DFT results

Calculations on a free-standing rock-salt (Fm-3m) MgO(100) slab with 8 cation layers (2×2 cell, with 2 H2O taken up on each face per 35 Å² cell) with one-shot HSE06 on r²SCAN+rVV10 orbitals and geometries (remark: not checked against measurements) yield an energy relative to the bulk rock salt (Fm-3m) phase and free H2O at 0 K of 64.6 meV per cation.